First-principles data

NbWTa2S6Se2 (Pm)
functional: PBE+D3(BJ)
mean distance from W to its 6 nearest neighbours: 2.430 Å
mean distance from Nb to its 6 nearest neighbours: 2.520 Å

CrWMoO9 (P2/m)
functional: PBEsol
mean distance from W to its 6 nearest neighbours: 1.895 Å
mean distance from Cr to its 6 nearest neighbours: 1.821 Å

ordered WS0.75SeTe0.25 (Cm)
functional: r2SCAN+D3(BJ)
mean distance from W to its 6 nearest neighbours: 2.508 Å

ordered TaNbMo0.5W0.5P3 (Amm2)
functional: r2SCAN
mean distance from W to its 6 nearest neighbours: 2.475 Å